{"formula": "2H-molybdenum(IV) selenide", "sg": "P6_3/mmc", "case": "Pb on the Mo site", "xc": "DD-RSH-CAM", "remark": "this charge state isn't settled", "nearest-neighbor Pb-Se distance (charge state -3) [Å]": 2.69, "off-center distance of the Pb dopant, charge state -3 [Å]": 0.11}